Calculated properties

According to PW91, ordered Hf0.5Zr0.5Cl3 (P312) (remark: doubtful: it includes the strain energy of another functional's geometry) has an E_f of -1.7 eV atom⁻¹.
According to revTPSS, RuNiCu (I4mm) has an electronic density of states near the Fermi level (within about 0.2 eV) of 1.261 states/eV per atom and a mean carrier speed at the Fermi energy of 2.748 10⁵ m/s.
According to r2SCAN, Ruddlesden–Popper Sr2FeO3F (FM state) has a calculated energy band gap of 0.0 eV.
According to r2SCAN, Y4O3S3 (P2/m) has a V/N of 19 Å³/atom.
At the r2SCAN level, ordered Ge0.25Si0.75O2 (C2/m) (biaxial ε∥ = -1%, (010) plane) shows a hole effective mass (harmonic mean over directions) of 1.222 m0, an E_strained − E_unstrained of 3.072 meV atom⁻¹ and a mean in-plane stress (negative in compression) of -5.573 GPa.
At the PBEsol level, In3AuSn (Cm) (biaxial ε∥ = +2.4%, (001) plane) (remark: doubtful) shows an E_strained − E_unstrained of 8.155 meV atom⁻¹.
At the PBE level, Li2BiAsF12 (P-1) shows an E_f of -2.3 eV atom⁻¹.
According to PET-MAD-S 1.6 (machine-learned potential), C5Ge3Si2 (Cm) has a lowest zone-center optical phonon frequency (negative if imaginary) of 162.5 cm^-1.
At the PBE+D3(BJ) level, W3MoSe6Te2 (Pmm2) (-1% uniaxial strain along [001]) shows an E_strained − E_unstrained of 1.165 meV atom⁻¹ and a tension-positive uniaxial stress of -1.731 GPa.
According to MACE-MPA-0 (machine-learned potential), Mg2PCl (R3m) (biaxial ε∥ = +2.4%, (0001) plane) has a V/N of 26 Å³/atom.
At the r2SCAN level, TiWO5 (Pmc21) (remark: doubtful: it includes the strain energy of another functional's geometry) shows an E_f of -2.5 eV atom⁻¹.
At the PBE+D3(BJ) level, Mo3VS8 (Imm2) (+0.5% uniaxial strain along [001]) shows a V/N of 17 Å³/atom.